Simulation summary

Calculations on a thin (100)-oriented layer of YHfSb (slab thickness of about 8 Å, surface indexed in the ordered cell) with LDA yield a work function of 3.92 eV. With PBEsol, we obtain for tetragonal Sc2NbSi2 (101) [P4/mbm, no. 127] (13.0 Å slab) a computed bandgap of 0.00 eV. With PET-OMAD-S (machine-learned potential), we obtain for the Vac_{Ta}⁰ defect (next to 2 Mo, 2 Ta and 4 W) in monoclinic Ta5W5Mo2 [C2/m, no. 12] (36-atom supercell, referenced to the pure elements) a defect formation energy of 3.71 eV. Calculations on a (110) film of Au2Al (about 10 Å thick, with Ag for the outermost Au) with HSE06 yield a computed bandgap of 0.00 eV.